Simulation summary

Crystal; Symmetry; System; Method; Result
tetragonal Ir₂TiCaGe; I-4m2; (100) slab, slab thickness = 6.0 Å; PET-OMAD-S (machine-learned potential); surface formation energy 1.5 J/m2
orthorhombic TiK₂F₅; Immm; (100) slab, slab thickness = 6.0 Å; PBEsol; surface formation energy 0.5 J/m2
matlockite-type BaFCl; P4/nmm; (100) surface, 10.9 Å film; r2SCAN; theoretical minimum vertical band gap 5.662 eV
NaIO3; Pnma; -; HSE06; "theoretical largest gap near EF 5.239 eV; theoretical electronic gap between occupied and empty levels 5.239 eV"
trigonal VHf₅C₂N₄; P3m1; neutral point defect Cᵢ, 48 atoms per supercell, pure elements as reference; r2SCAN; formation enthalpy 3.5 eV
tetragonal Cu₃MnTi₈; P4/mmm; point defect Pt_Cu (site 1 of 2), on 1 of 12 sublattice sites; SevenNet-0 (machine-learned potential); substitution energy E_sub -1.5 eV
hexagonal Au₃Co₂Hf₃; P-62m; -; HSE12s; theoretical band gap 0.0 eV
tetragonal AlZn₃Ca; I4mm; (100) slab, slab thickness = 4.2 Å; HSEsol; theoretical band gap 0.0 eV